DFT results

r2SCAN predicts that NaAu₄Ga₄ (I422) has a magnetic moment of 0.0 μB/atom.